Calculated properties

Task: estimate the DFT (LDA) result for Sc₄Zr₂Cu₈Be₁₂Zn₃ in I4/mmm.
Answer: G 90 GPa and Young's modulus 220 GPa

Q: What does DFT-r2SCAN give for NiCuH in P4/mmm?
A: The G is 72 GPa and the Young's modulus is 191 GPa.

Task: estimate the r2SCAN+rVV10 result for HgZn6O7 in C2.
Answer: G 32 GPa and Young's modulus 88 GPa

Task: estimate the DFT-r2SCAN result for Pd₄Pt₄Ga in I4/mmm.
Answer: G 53 GPa and Young's modulus 147 GPa

Q: What does DFT-r2SCAN give for Zr3HgC2Sb2 in R-3m?
A: The G is 23 GPa and the Young's modulus is 60 GPa.

Task: estimate the DFT-r2SCAN result for Y₁₀AlGe₅ in Amm2.
Answer: G 53 GPa and Young's modulus 127 GPa

Task: estimate the r2SCAN+rVV10 result for Pm₂Cd₃F₁₂ in P3̄.
Answer: G 45 GPa and Young's modulus 119 GPa

Q: What does DFT-PBEsol give for Ta₂VB₆ in P6/mmm?
A: The G is 227 GPa and the Young's modulus is 547 GPa.

Q: What does DFT-r2SCAN give for Fe₁₃Ga₃ in Amm2?
A: The G is 64 GPa and the Young's modulus is 168 GPa.

Q: What does DFT-r2SCAN give for Ba₃MgTiWO₉ in P6₃mc?
A: The G is 65 GPa and the Young's modulus is 164 GPa.

Q: What does DFT-r2SCAN give for Ir₉Zn₅GaSi₃ in P3m1?
A: The G is 103 GPa and the Young's modulus is 273 GPa.

Task: estimate the DFT (LDA) result for SmRu₂Si₂ in I4/mmm.
Answer: G 86 GPa and Young's modulus 220 GPa

Task: estimate the DFT-r2SCAN result for NaLaMgTeO6 in Pc.
Answer: G 74 GPa and Young's modulus 188 GPa

Task: estimate the r2SCAN+rVV10 result for Cd₂SeS in R3̄m.
Answer: G 38 GPa and Young's modulus 98 GPa

Q: What does DFT-r2SCAN give for Sr₂Y₂Cu₅Al in R3m?
A: The G is 14 GPa and the Young's modulus is 39 GPa.

Task: estimate the DFT-r2SCAN result for LiVP in P4/nmm.
Answer: G 44 GPa and Young's modulus 109 GPa

Q: What does DFT-r2SCAN give for Ba23HgSb8(BO3)8 in P3m1?
A: The G is 24 GPa and the Young's modulus is 61 GPa.

Task: estimate the DFT-r2SCAN result for Nb₅Si₃B in P6₃/mcm.
Answer: G 136 GPa and Young's modulus 337 GPa

Task: estimate the DFT-PBEsol result for LaPaO₄ in R3̄m.
Answer: G 82 GPa and Young's modulus 215 GPa

Task: estimate the DFT-r2SCAN result for CoPt2 in P63mc.
Answer: G 84 GPa and Young's modulus 224 GPa

Q: What does DFT-r2SCAN give for MgNiPt₅Au₃ in C2/m?
A: The G is 48 GPa and the Young's modulus is 132 GPa.

Q: What does DFT-r2SCAN give for Bi₄MgO₉ in P2/c?
A: The G is 37 GPa and the Young's modulus is 97 GPa.

Task: estimate the DFT-r2SCAN result for Ta₃₆InSi₁₇C₁₈ in P6̄m2.
Answer: G 118 GPa and Young's modulus 303 GPa

Q: What does r2SCAN+U+rVV10 give for NaAgNi2V2O8 in P-1?
A: The G is 29 GPa and the Young's modulus is 79 GPa.